Computed values

HfSiO4 (I41/amd), vacancy of O next to a vacancy of Si, in its lowest form at each charge by HSE06 (remark: not checked against measurements) => change in formation energy at a hydrostatic volume change of -1.5% (charge -2, Fermi level at the valence band top) 115 meV, change in formation energy at a hydrostatic volume change of +1.5% (charge -2, Fermi level at the valence band top) -155 meV, change in formation energy at -2% biaxial strain in the (001) plane (charge -2, Fermi level at the valence band top) 112 meV, change in formation energy at +2% biaxial strain in the (001) plane (charge -2, Fermi level at the valence band top) -302 meV, change in formation energy at -1% strain under uniaxial stress along [100] in the most favourable orientation (charge -2, Fermi level at the valence band top) -3 meV, change in formation energy at +1% strain under uniaxial stress along [100] in the most favourable orientation (charge -2, Fermi level at the valence band top) -101 meV
initially bare amorphous InGaZnO4, after replacing 6.0 O per nm² by 2 F each, removal of one surface atom as ZnF2(g), 1.16 nm² cell by RPBE//r2SCAN+rVV10 (remark: not checked against measurements; an upper bound; one patch of a glass that a learned potential made) => removal energy (at the easiest site found, with any ligands taken from the surface) 1.92 eV
monoclinic hafnium(IV) oxide, pair made of H at an interstitial site and H at an interstitial site, charge -1, spin 1/2, about Ci symmetry, nucleus: Hf with 2 H at 2.05 to 2.49 Å and 7 O at 2.07 to 2.28 Å, 2.05 Å from the atom with the most spin, mean of 2 alike by r2SCAN on HSE06 geometries (remark: this charge is never the stable one) => net spin on the atom (in its Voronoi cell) 0.131 electrons
α-cristobalite SiO2(101) slab terminated by 4.9 single Si–OH groups per nm² of surface, etch step (*O)3Si(CH3) + HCl(g) → (*O)3SiCl + CH4(g) (HCl replacing CH3), cell area 1.63 nm² by HSE06-D3(BJ)//r2SCAN+rVV10 with a CCSD(T) cluster correction (remark: not checked against measurements) => adsorption energy before reaction (negative if bound) -0.39 eV, reaction energy (from the separated reactants to the separated products) -0.85 eV, reaction energy (from the separated reactants to the adsorbed products, before desorption) -1.00 eV, desorption energy of the gaseous product 0.15 eV
H* on Ru(0001) with 7.9 pre-adsorbed Cl* per nm², supercell area of 1.02 nm² by rev-vdW-DF2 => shortest bond from adsorbate H to surface Ru 1.83 Å
(110) surface of molybdenum with a 2×1 superstructure of oxygen in threefold hollows at half-monolayer coverage, Hf atom (bonded to 4 I, and to 2 O of the surface) of intact adsorbed HfI4, adsorbate coverage of 0.89 per nm² by r2SCAN ΔSCF on r2SCAN+rVV10 geometries (remark: its lab check passed, but had no case like this; its calibration, in a metal, may not carry over; less sure for a transition metal in a compound) => core-level Hf 4f7/2 binding energy (from the Fermi level, calibrated to one measured line) 16.13 eV
COH(ads) → CO(ads) + H(ads) on Al-terminated θ-phase CuAl2(001) by harmonic transition-state theory on r2SCAN+rVV10//rev-vdW-DF2 (remark: the same calculation in rev-vdW-DF2 missed its lab check on barriers) => log10 of the forward rate constant in s⁻¹ (200 °C) 2.9, log10 of the forward rate constant in s⁻¹ (300 °C) 4.6, log10 of the forward rate constant in s⁻¹ (400 °C) 5.7, log10 of the backward rate constant in s⁻¹ (300 °C, per site at unit coverages) 3.3
hydroxylated α-Al2O3(0001) surface (15.3 bridging OH nm⁻²), reaction O-AlMe2* → O-Al(CH2)* + CH4 (hydrogen transfer between ligands; following O-H* + AlMe3 → O-AlMe2* + CH4; the grafted Al is bonded to one O and one OH of the surface), 1.37 nm² supercell by transition-state theory on HSE06-D3(BJ)//r2SCAN+rVV10 (remark: not checked against measurements; a lower path may exist) => log10 of the rate constant of crossing the barrier in s⁻¹ (100 °C) -25.2, log10 of the rate constant of crossing the barrier in s⁻¹ (200 °C) -17.1, log10 of the rate constant of crossing the barrier in s⁻¹ (300 °C) -11.9, log10 of the rate constant of crossing the barrier in s⁻¹ (400 °C) -8.2